## AlB2-type TiB2 (P6/mmm)
r2SCAN meta-GGA results
E_surf for the lowest-energy termination of the most easily formed face in the B-rich limit: 3.24 J m⁻²
WF of the most easily formed facet in its most stable termination at the boron-rich chemical potential limit: 4.53 eV

## rhombohedral Fe₅Ge₂ (R3̄m)
r2SCAN meta-GGA results
crystal density: 8.20 g/cm3
formation energy ΔE_cp relative to the most competing phases: 51 meV/atom
atomisation energy per atom: 4.46 eV per atom
density of states at the Fermi energy: 0.45 per eV per atom